Relaxed structures from a DFT study of a neutral S atom on Sb's site in clean InSb(110)

They can include metastable forms and reference structures, such as a clean host or a free molecule. Learned potentials proposed many of the starting structures, and made any amorphous part.

A slab (H12In54SSb53, net moment 1 μB), relaxed in r2SCAN+rVV10 with the first 24 atoms held:
120
Lattice="13.8336 0 0 0 13.0424 0 0 0 32.5" pbc="T T F"
H 0 1.01 6
H 4.611 1.01 6
H 9.222 1.01 6
H 2.306 3.898 6.024
H 6.917 3.898 6.024
H 11.528 3.898 6.024
H 0 7.532 6
H 4.611 7.532 6
H 9.222 7.532 6
H 2.306 10.419 6.024
H 6.917 10.419 6.024
H 11.528 10.419 6.024
In 0 0 7.429
In 4.611 0 7.429
In 9.222 0 7.429
Sb 2.306 4.891 7.429
Sb 6.917 4.891 7.429
Sb 11.528 4.891 7.429
In 0 6.521 7.429
In 4.611 6.521 7.429
In 9.222 6.521 7.429
Sb 2.306 11.412 7.429
Sb 6.917 11.412 7.429
Sb 11.528 11.412 7.429
In 2.306 3.148 9.664
In 6.917 3.151 9.668
In 11.528 3.151 9.668
In 2.306 9.673 9.668
In 6.918 9.673 9.668
In 11.527 9.672 9.667
Sb 0 1.52 9.771
Sb 4.612 1.52 9.772
Sb 9.222 1.521 9.771
Sb 0 8.044 9.77
Sb 4.612 8.044 9.769
Sb 9.222 8.042 9.772
Sb 2.307 4.769 11.989
Sb 6.916 4.768 11.997
Sb 11.528 4.769 11.997
Sb 2.306 11.29 11.997
Sb 6.918 11.288 11.999
Sb 11.527 11.288 11.998
In 0 6.396 12.051
In 4.612 6.397 12.052
In 9.222 6.396 12.057
In 4.613 12.917 12.058
In 9.223 12.918 12.055
In 13.832 12.916 12.056
Sb 4.613 1.516 14.346
Sb 9.222 1.52 14.339
Sb 13.832 1.518 14.341
In 2.306 3.144 14.301
In 6.917 3.15 14.317
In 11.527 3.15 14.317
Sb 0.001 8.037 14.337
Sb 4.613 8.035 14.34
Sb 9.222 8.034 14.347
In 2.308 9.666 14.314
In 6.918 9.666 14.318
In 11.527 9.665 14.315
Sb 2.308 4.767 16.616
Sb 6.919 4.765 16.642
Sb 11.525 4.768 16.641
In 0 6.395 16.627
In 4.614 6.398 16.635
In 9.22 6.402 16.647
Sb 2.306 11.29 16.632
Sb 6.921 11.288 16.637
Sb 11.525 11.289 16.633
In 4.615 12.916 16.639
In 9.222 12.922 16.63
In 13.831 12.916 16.63
Sb 4.617 1.513 18.935
Sb 9.225 1.505 18.932
Sb 13.83 1.508 18.928
In 2.304 3.135 18.923
Sb 4.615 8.041 18.924
Sb 9.217 8.046 18.94
Sb 0 8.053 18.908
In 6.923 3.143 18.965
In 11.526 3.144 18.961
In 2.316 9.676 18.957
In 6.909 9.683 18.971
In 11.523 9.676 18.96
Sb 2.311 4.791 21.208
In 4.625 6.425 21.232
In 9.222 6.407 21.231
In 13.824 6.41 21.186
In 4.613 12.942 21.244
In 9.22 12.902 21.222
In 13.832 12.909 21.218
Sb 6.917 4.767 21.279
Sb 11.526 4.757 21.286
Sb 2.315 11.285 21.284
Sb 6.907 11.269 21.315
Sb 11.529 11.258 21.303
Sb 9.175 1.543 23.505
Sb 13.823 1.527 23.525
In 2.291 3.171 23.521
Sb 0.053 8.088 23.481
Sb 4.622 1.575 23.556
In 11.501 3.144 23.641
Sb 4.615 7.961 23.589
Sb 9.213 8.028 23.558
In 2.402 9.7 23.65
In 6.905 3.265 23.692
In 6.876 9.659 23.684
In 11.526 9.667 23.684
In 13.802 5.862 25.156
In 0.011 12.41 25.311
In 4.613 12.442 25.328
In 9.218 12.436 25.298
In 9.21 5.87 25.365
S 2.208 4.759 25.489
In 4.52 6.187 25.878
Sb 6.909 4.495 26.223
Sb 11.575 4.493 26.154
Sb 2.317 11.052 26.153
Sb 6.918 11.07 26.157
Sb 11.524 11.07 26.156

A slab (H12In54SSb53, net moment 1 μB), relaxed in r2SCAN+rVV10 with the first 24 atoms held:
120
Lattice="13.8336 0 0 0 13.0424 0 0 0 32.5" pbc="T T F"
H 0 1.01 6
H 4.611 1.01 6
H 9.222 1.01 6
H 2.306 3.898 6.024
H 6.917 3.898 6.024
H 11.528 3.898 6.024
H 0 7.532 6
H 4.611 7.532 6
H 9.222 7.532 6
H 2.306 10.419 6.024
H 6.917 10.419 6.024
H 11.528 10.419 6.024
In 0 0 7.429
In 4.611 0 7.429
In 9.222 0 7.429
Sb 2.306 4.891 7.429
Sb 6.917 4.891 7.429
Sb 11.528 4.891 7.429
In 0 6.521 7.429
In 4.611 6.521 7.429
In 9.222 6.521 7.429
Sb 2.306 11.412 7.429
Sb 6.917 11.412 7.429
Sb 11.528 11.412 7.429
In 2.305 3.152 9.669
In 6.917 3.152 9.669
In 11.528 3.15 9.668
In 2.306 9.67 9.663
In 6.916 9.67 9.663
In 11.528 9.673 9.668
Sb 0 1.521 9.773
Sb 4.611 1.523 9.771
Sb 9.222 1.521 9.773
Sb -0.001 8.043 9.77
Sb 4.611 8.041 9.772
Sb 9.223 8.043 9.77
Sb 2.304 4.77 11.999
Sb 6.918 4.77 11.999
Sb 11.528 4.767 11.997
Sb 2.305 11.289 11.989
Sb 6.917 11.289 11.989
Sb 11.528 11.291 11.996
In 4.611 6.395 12.058
In 9.225 6.398 12.055
In 13.831 6.398 12.055
In 0 12.919 12.059
In 4.611 12.917 12.053
In 9.222 12.918 12.059
Sb -0.001 1.517 14.347
Sb 4.611 1.518 14.339
Sb 9.223 1.517 14.347
In 2.305 3.146 14.316
In 6.918 3.146 14.316
In 11.528 3.148 14.317
Sb 4.611 8.034 14.347
Sb 9.23 8.038 14.342
Sb 13.826 8.038 14.342
In 2.303 9.661 14.3
In 6.919 9.661 14.3
In 11.528 9.681 14.321
Sb 2.3 4.767 16.636
Sb 6.922 4.767 16.636
In 4.611 6.386 16.638
In 9.233 6.391 16.63
In 13.823 6.391 16.63
Sb 2.302 11.295 16.607
Sb 6.92 11.295 16.607
Sb 11.528 11.307 16.641
In 4.611 12.922 16.632
Sb 11.528 4.743 16.652
In 0.005 12.935 16.652
In 9.217 12.935 16.652
Sb 4.611 1.534 18.918
Sb 9.231 8.028 18.922
Sb 13.824 8.028 18.922
Sb 4.611 8.055 18.915
In 2.294 9.664 18.909
In 6.928 9.664 18.909
Sb 0.03 1.516 18.963
Sb 9.192 1.515 18.963
In 11.528 3.113 18.978
In 2.322 3.185 18.985
In 6.901 3.185 18.985
In 11.528 9.674 18.953
In 9.249 6.37 21.201
In 13.807 6.37 21.201
In 4.611 6.453 21.227
Sb 2.337 11.266 21.23
Sb 6.885 11.266 21.23
In 4.611 12.957 21.216
Sb 11.528 4.697 21.312
Sb 2.317 4.787 21.327
Sb 6.905 4.787 21.326
Sb 11.528 11.29 21.273
In 0.017 12.918 21.264
In 9.206 12.918 21.264
S 4.611 8.092 23.273
Sb 4.611 1.558 23.535
Sb 0.025 8.027 23.487
Sb 9.197 8.027 23.487
In 2.423 9.59 23.521
In 6.8 9.59 23.521
Sb 0.053 1.531 23.57
Sb 9.17 1.531 23.57
In 11.528 9.684 23.623
In 11.528 3.112 23.711
In 2.338 3.256 23.746
In 6.885 3.255 23.745
In 0.031 12.321 25.25
In 9.192 12.32 25.25
In 4.611 12.378 25.237
In 0.009 5.9 25.326
In 9.213 5.899 25.326
In 4.611 6.609 25.621
Sb 2.368 10.895 26.036
Sb 6.854 10.895 26.035
Sb 2.418 4.757 26.122
Sb 6.804 4.757 26.12
Sb 11.528 11.017 26.13
Sb 11.528 4.554 26.159

A slab (H12In54SSb53, net moment 1 μB), relaxed in r2SCAN+rVV10 with the first 24 atoms held:
120
Lattice="13.8336 0 0 0 13.0424 0 0 0 32.5" pbc="T T F"
H 0 1.01 6
H 4.611 1.01 6
H 9.222 1.01 6
H 2.306 3.898 6.024
H 6.917 3.898 6.024
H 11.528 3.898 6.024
H 0 7.532 6
H 4.611 7.532 6
H 9.222 7.532 6
H 2.306 10.419 6.024
H 6.917 10.419 6.024
H 11.528 10.419 6.024
In 0 0 7.429
In 4.611 0 7.429
In 9.222 0 7.429
Sb 2.306 4.891 7.429
Sb 6.917 4.891 7.429
Sb 11.528 4.891 7.429
In 0 6.521 7.429
In 4.611 6.521 7.429
In 9.222 6.521 7.429
Sb 2.306 11.412 7.429
Sb 6.917 11.412 7.429
Sb 11.528 11.412 7.429
In 2.306 3.155 9.676
In 6.917 3.152 9.668
In 11.527 3.152 9.667
In 2.306 9.67 9.666
In 6.915 9.672 9.668
In 11.529 9.672 9.668
Sb 0 1.523 9.77
Sb 4.611 1.523 9.77
Sb 9.222 1.522 9.769
Sb 0 8.041 9.771
Sb 4.611 8.041 9.771
Sb 9.222 8.044 9.77
Sb 2.305 4.762 12.018
Sb 6.919 4.769 11.997
Sb 11.525 4.769 11.997
Sb 2.305 11.288 11.995
Sb 6.916 11.288 11.998
Sb 11.529 11.288 11.999
In 9.222 12.916 12.049
In 0.001 6.392 12.052
In 4.61 6.392 12.052
In 9.222 6.403 12.056
In 0.001 12.916 12.051
In 4.61 12.916 12.051
Sb 4.612 1.515 14.338
Sb 9.222 1.499 14.343
Sb 13.832 1.515 14.338
In 2.305 3.141 14.348
In 6.923 3.138 14.309
In 11.521 3.138 14.309
Sb 0.001 8.039 14.333
Sb 4.61 8.039 14.333
Sb 9.222 8.048 14.342
In 2.305 9.671 14.315
In 6.911 9.676 14.324
In 11.533 9.676 14.324
Sb 6.915 4.761 16.626
Sb 11.529 4.761 16.626
In 4.616 6.398 16.619
In 9.222 6.387 16.617
In 13.829 6.397 16.619
Sb 2.305 11.288 16.639
In 0.012 12.934 16.637
In 4.599 12.934 16.637
In 9.222 12.884 16.631
Sb 2.305 4.775 16.676
Sb 6.895 11.277 16.66
Sb 11.549 11.277 16.66
Sb 0.003 1.544 18.936
Sb 4.608 1.544 18.936
Sb 9.222 1.506 18.905
Sb 0.03 7.987 18.94
Sb 4.581 7.987 18.94
Sb 9.222 8.024 18.91
In 11.512 3.15 18.952
In 2.305 3.188 19.033
In 6.932 3.15 18.953
In 6.898 9.626 18.971
In 11.546 9.626 18.971
In 2.305 9.658 18.953
S 2.304 4.705 21.22
In 0.103 6.288 21.205
In 4.506 6.287 21.205
In 9.222 6.408 21.206
In 4.624 12.888 21.176
In 9.222 12.919 21.198
In 13.82 12.889 21.176
Sb 6.902 4.752 21.278
Sb 11.542 4.751 21.278
Sb 2.305 11.267 21.276
Sb 6.929 11.258 21.275
Sb 11.515 11.258 21.275
Sb 4.613 1.57 23.423
Sb 13.831 1.569 23.424
Sb 9.222 1.516 23.509
In 2.305 3.218 23.475
Sb 0.022 8.043 23.454
Sb 4.589 8.043 23.454
Sb 9.222 8.066 23.509
In 6.936 3.179 23.652
In 11.508 3.179 23.652
In 2.306 9.707 23.672
In 6.905 9.699 23.661
In 11.538 9.701 23.663
In 4.632 5.915 25.258
In 9.222 5.913 25.297
In 13.813 5.915 25.258
In 0.022 12.489 25.262
In 4.59 12.489 25.261
In 9.222 12.457 25.355
Sb 2.305 4.52 25.991
Sb 6.916 4.544 26.146
Sb 11.529 4.544 26.146
Sb 2.306 11.113 26.139
Sb 6.886 11.11 26.133
Sb 11.559 11.11 26.134

A slab (H12In54SSb53, net moment 1 μB), relaxed in r2SCAN+rVV10 with the first 24 atoms held:
120
Lattice="13.8336 0 0 0 13.0424 0 0 0 32.5" pbc="T T F"
H 0 1.01 6
H 4.611 1.01 6
H 9.222 1.01 6
H 2.306 3.898 6.024
H 6.917 3.898 6.024
H 11.528 3.898 6.024
H 0 7.532 6
H 4.611 7.532 6
H 9.222 7.532 6
H 2.306 10.419 6.024
H 6.917 10.419 6.024
H 11.528 10.419 6.024
In 0 0 7.429
In 4.611 0 7.429
In 9.222 0 7.429
Sb 2.306 4.891 7.429
Sb 6.917 4.891 7.429
Sb 11.528 4.891 7.429
In 0 6.521 7.429
In 4.611 6.521 7.429
In 9.222 6.521 7.429
Sb 2.306 11.412 7.429
Sb 6.917 11.412 7.429
Sb 11.528 11.412 7.429
In 11.528 3.149 9.665
In 2.306 3.151 9.668
In 6.916 3.151 9.668
In 2.307 9.667 9.663
In 6.916 9.668 9.663
In 11.528 9.679 9.672
Sb 0.001 1.522 9.77
Sb 4.611 1.522 9.769
Sb 9.222 1.522 9.77
Sb 4.611 8.037 9.782
Sb 9.225 8.043 9.77
Sb 13.831 8.043 9.77
Sb 2.305 4.766 12
Sb 6.917 4.766 12
Sb 11.528 4.751 12.001
In 9.227 6.387 12.047
In 13.829 6.387 12.047
Sb 2.305 11.292 11.987
Sb 6.918 11.292 11.987
Sb 11.528 11.302 12
In 4.611 6.389 12.075
In 0.005 12.929 12.062
In 4.611 12.918 12.052
In 9.217 12.929 12.062
Sb 4.611 1.521 14.336
In 11.528 3.117 14.317
In 2.322 3.174 14.338
In 6.9 3.174 14.338
Sb 9.225 8.026 14.331
Sb 13.831 8.026 14.331
In 2.298 9.662 14.293
In 6.924 9.662 14.293
In 11.528 9.66 14.303
Sb 0.024 1.514 14.36
Sb 9.199 1.514 14.36
Sb 4.611 8.046 14.365
Sb 11.528 4.744 16.63
In 9.231 6.383 16.62
In 13.825 6.382 16.62
Sb 2.333 11.252 16.627
Sb 6.889 11.252 16.627
Sb 11.528 11.265 16.629
In 0.011 12.882 16.637
In 4.611 12.918 16.619
In 9.212 12.882 16.637
Sb 2.326 4.797 16.673
Sb 6.897 4.797 16.673
In 4.611 6.476 16.711
S 4.611 8.064 18.846
Sb 0.004 1.491 18.913
Sb 4.611 1.506 18.912
Sb 9.219 1.491 18.913
Sb 0.033 8.016 18.908
Sb 9.189 8.016 18.908
In 2.399 9.591 18.924
In 6.824 9.591 18.924
In 2.301 3.131 18.967
In 6.921 3.131 18.967
In 11.528 3.121 18.953
In 11.528 9.646 18.951
In 4.611 6.477 21.044
In 9.224 6.373 21.194
In 13.832 6.372 21.194
Sb 2.343 11.215 21.248
Sb 6.879 11.215 21.248
In 0.018 12.856 21.174
In 4.611 12.912 21.201
In 9.205 12.856 21.174
Sb 11.528 4.731 21.269
Sb 2.331 4.778 21.253
Sb 6.891 4.777 21.253
Sb 11.528 11.241 21.274
Sb 4.611 8.043 23.414
Sb 0.03 1.501 23.459
Sb 4.611 1.542 23.487
Sb 9.193 1.5 23.459
Sb 9.224 8.03 23.494
Sb 13.832 8.03 23.494
In 11.528 3.11 23.625
In 2.313 3.203 23.645
In 6.909 3.203 23.645
In 2.309 9.669 23.653
In 6.914 9.669 23.653
In 11.528 9.672 23.664
In -0.001 5.874 25.285
In 4.611 5.943 25.265
In 9.223 5.873 25.285
In 0 12.406 25.27
In 4.611 12.425 25.272
In 9.223 12.406 25.271
Sb 11.528 4.492 26.111
Sb 2.329 4.557 26.135
Sb 6.894 4.557 26.134
Sb 2.313 11.051 26.129
Sb 6.91 11.05 26.129
Sb 11.528 11.051 26.147

A slab (H12In54SSb53, net moment 1 μB), relaxed in r2SCAN+rVV10 with the first 24 atoms held:
120
Lattice="13.8336 0 0 0 13.0424 0 0 0 32.5" pbc="T T F"
H 0 1.01 6
H 4.611 1.01 6
H 9.222 1.01 6
H 2.306 3.898 6.024
H 6.917 3.898 6.024
H 11.528 3.898 6.024
H 0 7.532 6
H 4.611 7.532 6
H 9.222 7.532 6
H 2.306 10.419 6.024
H 6.917 10.419 6.024
H 11.528 10.419 6.024
In 0 0 7.429
In 4.611 0 7.429
In 9.222 0 7.429
Sb 2.306 4.891 7.429
Sb 6.917 4.891 7.429
Sb 11.528 4.891 7.429
In 0 6.521 7.429
In 4.611 6.521 7.429
In 9.222 6.521 7.429
Sb 2.306 11.412 7.429
Sb 6.917 11.412 7.429
Sb 11.528 11.412 7.429
In 11.528 3.124 9.655
In 2.318 3.163 9.677
In 6.905 3.163 9.678
In 2.302 9.667 9.657
In 6.92 9.666 9.657
In 11.528 9.661 9.658
Sb 0.017 1.512 9.78
Sb 4.611 1.52 9.77
Sb 9.205 1.511 9.78
Sb 0 8.034 9.771
Sb 4.611 8.046 9.788
Sb 9.221 8.033 9.772
Sb 11.528 4.742 11.983
Sb 2.318 4.788 12.017
Sb 6.903 4.788 12.017
In 9.233 6.378 12.049
In 13.822 6.379 12.049
Sb 2.333 11.245 12.004
Sb 6.89 11.244 12.004
Sb 11.528 11.271 11.986
In 4.611 12.906 12.041
In 4.611 6.452 12.125
In 0.014 12.878 12.052
In 9.209 12.878 12.053
Sb 0.001 1.491 14.325
Sb 4.611 1.499 14.328
Sb 9.221 1.49 14.325
In 2.302 3.123 14.301
In 6.92 3.122 14.301
In 11.528 3.122 14.302
Sb 0.028 8.017 14.327
S 4.61 7.994 14.291
Sb 9.194 8.018 14.326
In 2.412 9.559 14.291
In 6.809 9.558 14.292
In 11.529 9.647 14.301
In 4.612 6.449 16.486
Sb 11.528 4.744 16.617
Sb 2.319 4.783 16.586
Sb 6.903 4.782 16.587
In 9.229 6.38 16.612
In 13.826 6.379 16.612
Sb 2.337 11.23 16.593
Sb 6.885 11.23 16.594
Sb 11.528 11.262 16.62
In 0.018 12.867 16.596
In 4.611 12.9 16.619
In 9.204 12.866 16.596
Sb 4.612 8.032 18.834
Sb 0.021 1.495 18.875
Sb 4.611 1.511 18.895
Sb 9.203 1.494 18.875
In 11.528 3.104 18.928
In 2.314 3.152 18.916
In 6.909 3.152 18.917
Sb 0.002 8.02 18.903
Sb 9.221 8.019 18.903
In 11.528 9.65 18.947
In 2.304 9.656 18.943
In 6.92 9.656 18.944
In 4.611 6.384 21.134
In 9.228 6.378 21.188
In 13.828 6.378 21.189
In 0.001 12.918 21.177
In 4.613 12.913 21.182
In 9.221 12.916 21.179
Sb 2.307 4.744 21.253
Sb 6.916 4.743 21.253
Sb 11.528 4.726 21.252
Sb 2.306 11.273 21.26
Sb 6.918 11.271 21.263
Sb 11.529 11.272 21.264
Sb 4.608 8.054 23.438
Sb 0.005 1.528 23.484
Sb 4.611 1.525 23.484
Sb 9.216 1.526 23.486
Sb 0.001 8.046 23.483
Sb 9.225 8.045 23.483
In 2.309 3.175 23.64
In 6.913 3.175 23.641
In 11.527 3.166 23.642
In 2.304 9.694 23.638
In 6.917 9.688 23.637
In 11.529 9.694 23.643
In 4.611 5.926 25.261
In 9.223 5.9 25.282
In 13.832 5.901 25.281
In 0.001 12.426 25.284
In 4.618 12.418 25.28
In 9.212 12.423 25.285
Sb 6.907 4.55 26.126
Sb 11.528 4.531 26.134
Sb 2.316 4.554 26.124
Sb 6.916 11.043 26.135
Sb 2.308 11.059 26.13
Sb 11.525 11.066 26.131
